Computed values

r2SCAN run on intermetallic Ba2Ag3In6 in P-62m finished: L* (CIELAB colour) = 80, CIE 1976 a* coordinate = 1, CIELAB b* = -1, C*ab = 1
r2SCAN run on intermetallic BaAu2Al2 in I4/mmm finished: L* (CIELAB colour) = 86, CIE 1976 a* coordinate = -5, CIELAB b* = 17, C*ab = 17
r2SCAN run on Cd2OSe in Pnma finished: L* (CIELAB colour) = 55, CIE 1976 a* coordinate = 0.00, CIELAB b* = -2, C*ab = 2
r²SCAN+rVV10 run on BiLa4Sb2Se in P2/m finished: L* (CIELAB colour) = 66, CIE 1976 a* coordinate = 0.00, CIELAB b* = -1, C*ab = 1
r2SCAN run on calcium gold oxide Ca3AuO in Pm-3m finished: L* (CIELAB colour) = 53, CIE 1976 a* coordinate = 48, CIELAB b* = 8, C*ab = 49
r2SCAN run on MgAg3Zn2 in Cmmm finished: L* (CIELAB colour) = 84, CIE 1976 a* coordinate = 5, CIELAB b* = 2, C*ab = 6
r2SCAN run on intermetallic RhPdCuSn in F-43m finished: L* (CIELAB colour) = 76, CIE 1976 a* coordinate = 2, CIELAB b* = 9, C*ab = 9
r2SCAN run on Ti4N3S in P63/mmc finished: L* (CIELAB colour) = 88, CIE 1976 a* coordinate = -3, CIELAB b* = 18, C*ab = 18